Simulation summary

rigid-ion Morse (force field) predicts that titanium orthosilicate (space group I-4) has a compression modulus of 109 GPa.